Simulation summary

magnesium monoxide [Fm-3m], substitutional C impurity at the O site (C(O)), RTA at 300 K, 1×10^20 uncharged defects per cm³, each with 2 unpaired electrons | PBEsol (partly with r2SCAN force constants) + T-matrix and Boltzmann transport (remark: the same calculation in r2SCAN missed its lab check; leaves out scattering by the defect's spin or reorientation; the change in the bonds probably reaches beyond the atoms calculated) | frequency below which phonons carry 50% of the heat: 6.1 THz | phonon mean free path ℓ at which the normalised accumulated κ is 50%: 30 nm
otherwise clean silicon (001)-(2×1) surface, reaction Br* + H* → HBr(g) (recombinative desorption) at facing atoms of two dimer rows (Ge-Br and Ge-H), periodic surface cell, 2.36 nm² | rev-vdW-DF2//r2SCAN+rVV10 (remark: not checked against measurements; a bare dimer is flat rather than buckled in some state; a state with two lone dangling bonds may have a lower, spin-polarized form) | reaction energy to the separated products: 1.48 eV
TS3 for V–O bond cleavage in VO(OH)2-OVO(OH)2 (V2O5 cluster model) by aqueous HF2⁻, 3 further explicit waters, etchant at 1 mol/L, a path on which the metal first binds the new group; at this point: V-O breaks | ωB97M-V/SMD//B3LYP-D4 | Wiberg bond index (WBI) for the V-O bond to the departing group: 0.12 | IAO net charge q(V) of the central atom: 1.51 e | charge of the departing O atom in the intrinsic atomic orbital basis: -0.66 e
gold dialuminide [Fm-3m], fluorite structure, uniaxial tension along [111], all other stress components relaxed | r2SCAN | volumetric strain at a tensile strain of 1%: 0.4 % | volumetric strain at a tensile strain of 2.5%: 0.9 % | volumetric strain at a tensile strain of 5%: 1.9 % | volumetric strain at a tensile strain of 7.5%: 3.0 % | volumetric strain at a tensile strain of 10%: 4.0 % | volumetric strain at a tensile strain of 12.5%: 5.1 %
the gas-phase reaction PtCl2 → PtCl + Cl | ωB97M(2)//PBE0-D3(BJ) (remark: not checked against measurements; spin-orbit coupling is treated only roughly; the program warned about an electronic state) | reaction enthalpy for bond cleavage at 298 K: 338.7 kJ/mol
partially F-substituted Si(100)-(2×1) with one OH and one H per dimer and all OH on the same side of the row, 0.8 OH nm⁻² exchanged for F, 1.18 nm^2 surface supercell | r2SCAN+rVV10 | avg. Bader partial charge prior to modification, surface Si binding 1 added F: 0.88 e | mean Bader charge of surface Si bonded to 1 added F, after modification: 0.78 e | initial mean bond distance to back-bonded Si neighbours, intact bonds, for surface Si that takes up 1 added F: 2.380 Å | post-modification average Si–Si back-bond distance (unbroken bonds) at surface Si sites with 1 added F: 2.376 Å
the gas-phase reaction Si(CH3)3(NHSi(CH3)3) + Si(NH2)4 → Si(CH3)3(NHSi(NH2)3) + Si(CH3)3(NH2), second reactant: a molecular model of an amino group; surface modeled: silicon nitride | r2SCAN-D4//ωB97X-D3(BJ) (remark: not checked against measurements) | activation enthalpy at 298 K relative to the separated reactants on the singlet surface: 151.0 kJ/mol
a-SiO2 with 4.1 surface OH sites per nm², band of the symmetric C-H stretch of CH3 bonded to O (2 modes per cell) at the reacting site after the step O-H* + Si(nPr)(OMe)3 → O-Si(nPr)(OMe)2* + MeOH, supercell cross-section 1.5 nm² | rev-vdW-DF2 (remark: not checked against measurements; one small patch, and a learned potential made the glass; the product may have lower forms) | out-of-plane IR intensity per cell: 23 km/mol
bare Cu(111), C atom (bonded to O and 2 C) of intact adsorbed acetone, coverage 1.14 per nm² | RPBE ΔSCF on r2SCAN+rVV10 geometries (remark: not checked against measurements) | core-level C 1s binding-energy shift (relative to C bonded to O and 2 C in gaseous acetone, after adding the adsorbate-free surface's work function): -3.01 eV
amorphous Al2O3 with 7.2 F per nm², C atom (bonded to 3 H and C; C-C 1.54 Å; one of 2 alike) of intact adsorbed AlEt3, coverage 0.90 per nm² | HSE06 ΔSCF on r2SCAN+rVV10 geometries (remark: not checked against measurements; one small patch, and a learned potential made the glass; the surface is metastable, as it has a lower form; partly dissociated, with a bond stretched by over 18%; a bond of the surface opens) | C 1s BE shift from gas-phase Et3Al (reference atom: C bonded to 3 H and C): 0.05 eV
AlCl3 adspecies on the Al termination of Al3Ta(110) | optB88-vdW//rev-vdW-DF2 (remark: the same calculation in rev-vdW-DF2 missed its lab check on binding energies) | harmonic ΔG_ads at 200 °C, 10 Pa: -1.04 eV | harmonic ΔG_ads at 300 °C, 10 Pa: -0.78 eV | harmonic ΔG_ads at 400 °C, 10 Pa: -0.54 eV
reaction Ni(acac)2* → Ni(CH3C(O)CC(CH3)O)(acac)* + H* on Al/Ni-terminated NiAl(110) precovered with 21.9 Ni per nm², 1.64 nm² cell, acac: acetylacetonate | r2SCAN+rVV10//rev-vdW-DF2 (remark: the same calculation in rev-vdW-DF2 missed its lab check on clean surfaces' barriers; the surface itself rearranges; may include the slab's own magnetism; the program warned about an electronic state) | transition-state energy referenced to the vapour-phase reactant: -2.40 eV
interstitial hydrogen in amorphous indium zinc oxide (In:Zn = 2:1), avg. over sites | DD-PBE0 + transition-state theory with r2SCAN prefactors (remark: a learned potential made the glass; not checked against measurements) | log10 proton hopping rate [s⁻¹], lowest-E_a jump to a neighboring O, charge +1, 100 °C: 4.5 | log10 proton hopping rate [s⁻¹], lowest-E_a jump to a neighboring O, charge +1, 250 °C: 6.9 | log10 proton hopping rate [s⁻¹], lowest-E_a jump to a neighboring O, charge +1, 400 °C: 8.1
amorphous 2:1:1 indium-gallium-zinc oxide, O atom (neighbours Ga at 1.88 Å (which has 4 O), Ga at 2.02 Å (5 O), In at 2.15 Å (6 O), In at 2.40 Å (6 O); 2.6 Å from the defect) at an O vacancy (charge +2; the missing O was bonded to 2 Ga and 1 Zn; nearest metals Zn at 2.0 Å, Ga at 2.2 Å, Ga at 2.3 Å, Ga at 2.5 Å and Ga at 3.3 Å) | r2SCAN (remark: not checked against measurements; a learned potential made the glass; without the cell's charged background, about 0.2 eV higher per unit of positive charge; with the core hole its sign may differ) | initial-state contribution to the O 1s binding energy shift from the average over O atoms in the defect-free film: 0.59 eV | O 1s binding energy shift without final-state effects, relative to the same atom in the absence of the defect: 0.86 eV
amorphous SiBCN containing 8 atomic percent hydrogen (modeled as Si28B24N54C8H10), one CH4 molecule, static geometry at the minimum-energy site of one simulation cell, centre 3.06 Å from the closest atom of the guest-free glass, closest contact H···B = 2.61 Å | r2SCAN+rVV10 (remark: the glass is a bond-switching model; bonds of the glass change; for the intact gas, which may also react with the glass; counted from a lower form of the glass) | harmonic wavenumber ν̃ of the 7th highest guest mode in a rigid glass matrix: 1310 cm^-1 | harmonic wavenumber ν̃ of the 8th highest guest mode in a rigid glass matrix: 1300 cm^-1 | harmonic wavenumber ν̃ of the 9th highest guest mode in a rigid glass matrix: 1290 cm^-1 | harmonic wavenumber ν̃ of the 10th highest guest mode in a rigid glass matrix: 290 cm^-1 | harmonic wavenumber ν̃ of the 11th highest guest mode in a rigid glass matrix: 210 cm^-1 | harmonic wavenumber ν̃ of the 12th highest guest mode in a rigid glass matrix: 170 cm^-1
hydroxylated monoclinic HfO2(-111), with 2.3 terminal OH and 2.3 bridging OH per nm², C atom (bonded to O and 2 C) of intact adsorbed hexafluoroacetylacetone (enol), coverage 0.76 per nm² | PBEsol ΔSCF on r2SCAN+rVV10 geometries (remark: not checked against measurements; at best metastable, as a reacted form is lower; a bond of the surface opens) | BE(C 1s) minus that of C bonded to O and 2 C in H(hfac) gas with non-H neighbors at 1.23, 1.43 and 1.54 Å: -2.29 eV
InF3(01-12), vacancy left by removing a top In atom (originally bonded to 6 F) and 3 F, 1.17 nm² cell | RPBE//r2SCAN+rVV10 (remark: not checked against measurements) | change in energy once the other metal atoms can change sites: -0.73 eV
O-covered Ir(111) (0.25 ML, fcc sites, 2×2), O atom (bonded to H and O; donating an H bond to O) of intact adsorbed H2O2, surface coverage 0.98 nm⁻² | PBEsol ΔSCF on r2SCAN+rVV10 geometries (remark: at best metastable, as a reacted form is lower) | O 1s BE (vs. E_F, one-point calibration to experiment): 531.61 eV
CH2C(CH)N on Mo(111) | rev-vdW-DF2 | shortest interfacial C–Mo bond, adsorbate C to surface Mo: 2.20 Å | shortest interfacial N–Mo bond, adsorbate N to surface Mo: 2.15 Å | longest C-H bond length in the adsorbate: 1.11 Å | longest carbon-carbon bond length in the adsorbate: 1.45 Å | d(C–N) in the adsorbate: 1.41 Å
electron-impact fragmentation of WOCl4(C2H4) gas into the cation WOCl3(C2H4)⁺ and the atomic anion Cl⁻ | ωB97M-V//ωB97X-D3(BJ) (remark: not checked against measurements) | thermochemical onset at 0 K: 7.05 eV
gas-phase reaction TiCp2Cl2 + NH3 → TiCpCl2(NH2) + CpH | ωB97M(2)//PBE0-D3(BJ) (remark: not checked against measurements; the barrier from the reactants' complex may be much higher) | one-step activation enthalpy at 298 K relative to the separated reactants: 147.7 kJ/mol
interstitial H in amorphous InGaZnO4 of low density (5.53 g/cm³), mean over sites | HSE06 (remark: a learned potential made the glass; not checked against measurements; the RPA puts such levels lower in energy; some of its traps are shallow in r2SCAN, and may ionise in a larger cell) | (-/+) defect level below the bottom of the conduction band: -0.47 eV | trap depth below E_C of the (+1/-1) level, after any downhill migration hop in each charge state: -0.49 eV
GaAs [F-43m], P on As's site at the coherent twin boundary on (111), a rotation twin, charge 0 | r2SCAN (VASP) (remark: not checked against measurements; no larger than its uncertainty) | change in the fault energy per 1% of sites (of the As sites, estimated for a dilute random solution): 0.0 mJ/m²
an extra Mg atom in amorphous SiOₓ with x = 1.5, charge +1, mean over cells' lowest sites | r2SCAN (remark: this method missed its lab check; the glass is a bond-switching model) | nearest-neighbour distance from Mg: 2.06 Å
beta-trisilicon tetranitride, native Si interstitial (Si(i)), charge +1, spin 1/2, about S6 symmetry, nucleus: N with 3 Si at 1.73 to 1.74 Å, 3.25 Å from the atom with the most spin, mean of 6 alike | HSE06 | a_iso(¹⁴N): 2.35 MHz | b(¹⁴N) in A∥ = a + 2b: 0.75 MHz | ¹⁴N nuclear quadrupole coupling constant: -2.36 MHz | quadrupole asymmetry parameter: 0.04 | spin-up minus spin-down electron count in the atom's Voronoi cell: 0.021 electrons | PAW-sphere s spin population of the atom: 0.001 electrons
surface reaction CNH2(ads) → NH2(ads) + C(ads) on Si-terminated MnP-type RhSi(011) (indexed with b < a < c) | RPBE//rev-vdW-DF2 (remark: not checked against measurements) | ΔE of reaction with adsorbates at infinite separation: -0.03 eV
alpha-gallium mononitride, F in an interstitial position neighboring F in an interstitial position (F(i)–F(i)), charge -1, spin 1/2, about Cs symmetry, nucleus: Ga with 4 N at 1.90 to 1.97 Å, 1.9 Å from the atom with the most spin, mean of 2 alike | r2SCAN on HSE06 geometries (remark: the sign means little, as η is near 1) | ⁶⁹Ga nuclear quadrupole coupling eQV_zz/h: 20.6 MHz
an O vacancy near the interface of monoclinic HfO2(001) on amorphous SiO2, 0.2 Å into the monoclinic HfO2 from interface 1 | r2SCAN (remark: one site in one model; one charge is only metastable; the defect moves or rebonds away from this site; the same calculation in HSE06 missed its lab check) | (+2/+1) charge transition level above the VBM of monoclinic HfO2: 4.80 eV
CHCH2OH adsorbed on Co(0001) | rev-vdW-DF2 (remark: this method missed its lab check) | formation energy relative to CH4(g), H2O(g) and H2(g): 2.04 eV
an isolated pair of neutral Sr and Y atoms, lowest electronic state found, relative to the separate atoms | scalar-relativistic r2SCAN (remark: not checked against measurements) | interatomic potential at 2.2 Å: 2.506 eV | interatomic potential at 2.4 Å: 1.146 eV | interatomic potential at 2.6 Å: 0.455 eV | interatomic potential at 2.8 Å: -0.082 eV | interatomic potential at 3 Å: -0.399 eV
clean Pt(111), reaction HfCp2Cl2 → C10H9Cl2Hf* + H* (by C-H scission; HfCp2Cl2 = dichlorobis(cyclopentadienyl)hafnium), 1.07 nm² periodic slab, gas held at 10 Pa | transition-state theory on rev-vdW-DF2//r2SCAN+rVV10 (remark: this method missed its lab check on sticking probabilities; a lower path may exist; a lower, reacted state exists; its electronic state is in doubt; with estimated vibrations) | Arrhenius activation energy referenced to the adsorbed state at 250 °C: 0.34 eV | log k (base 10, k in s⁻¹) for the surface reaction from the adsorbed state at 250 °C: 9.0 | lg(k_rev/s⁻¹), T = 250 °C: 6.8 | decadic logarithm of the reaction probability per incident molecule at 250 °C: 0.0
monoclinic (P21/c) HfO2 with Al on 12.5% of the cation sites and Ta on 12.5% of the cation sites, stress-free, one quasi-random Hf24Al4Ta4O64 cell | r2SCAN+rVV10 | unit-cell angle β: 98.4 deg | cell volume per cation: 33.26 Å^3